First-principles data

NiAs-type magnesium telluride, (10-10) slab, 10.9 Å film | PBE+D4 | specific surface energy: 0.65 J/m^2
Sr-Bi compound SrBi3 (Pm-3m), (111) slab, 8.6 Å film | SevenNet-0 (machine-learned potential) | specific surface energy: 0.23 J/m^2
Ga4TeSe3 (P3m1), neutral Ga-on-Te antisite, 32-atom cell | HSE03 | calculated gap between the highest occupied and lowest unoccupied levels: 0.000 eV
ruthenium dioxide (P42/mnm), (100) slab, 8.9 Å film | SevenNet-0 (machine-learned potential) | specific surface energy: 1.40 J/m^2
ordered In0.5Ga0.5Se0.5Te0.5 (P3m1), sheet, 1 layer | LDA (remark: doubtful) | conduction band minimum below the vacuum level: 4.67 eV
ordered Sn0.5Si0.25Ge0.25Se1.5S0.5, sheet | LDA | conduction band minimum below the vacuum level: 5.86 eV
chalcopyrite zinc germanium phosphide, neutral vacant Zn site (VZn), 40-atom cell | PBE (remark: doubtful) | total spin magnetic moment of the cell: 0.373 μB | largest on-site spin moment: 0.028 μB
BiSbSTe2, sheet | PBE | ionization potential: 5.22 eV